According to RPBE on r²SCAN geometries, Ga solute in cubic HfC (Fm3̄m, no. 225) (rich limits set by the pure elements or spontaneous vacancies, ignoring other compounds) (remark: not checked against measurements) has an activation energy for interstitial diffusion at equilibrium under Hf-rich conditions, referenced to the most stable site of 5.99 eV and an activation energy for interstitial diffusion at equilibrium under C-rich conditions, referenced to the most stable site of 5.00 eV. According to r2SCAN meta-GGA, Cd solute in cubic WN (Pm3̄m, no. 221) (rich limits set by the pure elements or spontaneous vacancies, ignoring other compounds) (remark: not checked against measurements) has an activation energy for interstitial diffusion at equilibrium under W-rich conditions, referenced to the most stable site of 5.27 eV and an activation energy for interstitial diffusion at equilibrium under N-rich conditions, referenced to the most stable site of 6.23 eV. According to optB86b-vdW on r²SCAN geometries, Mn solute in trigonal Nb₂N (P3̄1m, no. 162) (rich limits set by the pure elements or spontaneous vacancies, ignoring other compounds) (remark: not checked against measurements) has an activation energy for interstitial diffusion at equilibrium under Nb-rich conditions, referenced to the most stable site of 3.39 eV and an activation energy for interstitial diffusion at equilibrium under N-rich conditions, referenced to the most stable site of 4.96 eV. At the RPBE on r²SCAN geometries level, dissolved Na in ZrB2 (P6/mmm) (rich limits set by the pure elements or spontaneous vacancies, ignoring other compounds) (remark: not checked against measurements; may not be converged with the cell's size; this route is in doubt) shows an activation energy for interstitial diffusion at equilibrium under Zr-rich conditions, referenced to the most stable site of 8.09 eV and an activation energy for interstitial diffusion at equilibrium under B-rich conditions, referenced to the most stable site of 11.08 eV.